hexagonal close-packed Zn
functional: OFR2
orientation-averaged shear modulus G: 42.7 GPa
tensile modulus (isotropic): 108 GPa
effective isotropic Poisson ratio: 0.271
C11: 216 GPa
C12: 60.6 GPa
C13: 62.8 GPa
measured: shear modulus = 42 GPa (rolled), Young's modulus = 105 GPa (rolled), Poisson's ratio = 0.249 (hcp, polycrystal, 293 K), C11 = 161 GPa (hcp, single crystal, 298 K), C12 = 34.2 GPa (single crystal, 298 K, adiabatic), C13 = 48.2 GPa (single crystal)